Calculated properties

| compound | space group | system | method | result |
|---|---|---|---|---|
| KYGeS4 (001) surface | No. 4 | terminated by K over S | r2SCAN+rVV10 | surface energy 0.26 J/m2 |
| Ba3Y2Cu2PtO10 (001) surface | No. 12 | terminated by a half-occupied layer of O over Cu, from the bulk band edges | hybrid DFT (HSE06) | electron affinity 2.61 eV |